Simulation summary

formula & case & functional & remark & segregation energy at the preferred site with respect to the substitutional position in bulk Cu (negative = exothermic) [eV] \\
\hline
Bi at the Σ5 (210)[001] symmetric tilt grain boundary in fcc Cu & one solute atom per 0.86 nm² & PBEsol & the same calculation in r2SCAN missed its lab check & -1.32 \\
Zn segregant at the N-terminated Cu(111)/TiN(111) coincidence interface & 1 solute per 0.66 nm², 4:3 surface unit cell match, twist angle 30°, TiN strain -2.4% and -2.4% & RPBE & not checked against measurements; an idealized interface, with no sites tried inside the TiN & -0.01 \\